Within hybrid DFT (HSE06), cubic RaTiO3 (#221) (remark: doubtful) is found to have an average electron effective mass of 0.64 m_e.
Within r²SCAN+D3(BJ)-ATM, Mg2SnGeN4 (Pc) is found to have an average electron effective mass of 0.22 m_e.
Within MS2, orthorhombic CsAuCdSe2 (#67) is found to have an average electron effective mass of 0.37 m_e.
Within hybrid DFT (HSE06), tetragonal ordered In0.8Ga0.2As0.8Sb0.2 (#119) (remark: doubtful: the gap is so narrow that the bands may be inverted) is found to have an average electron effective mass of 0.02 m_e.
Within optPBE-vdW, tetragonal Li2AgPS4 (#121) is found to have an average electron effective mass of 0.30 m_e.
tetragonal ordered NaMgP0.5As0.5 (#99) was studied in hybrid DFT (HSE06), where its average electron effective mass equals 0.19 m_e.
Na2CdGeS4 (I-4) was studied in DFT-PBEsol, where its average electron effective mass equals 0.29 m_e.
monoclinic Ba2SnPbO6 (#12) was studied in HSEsol, where its average electron effective mass equals 0.24 m_e.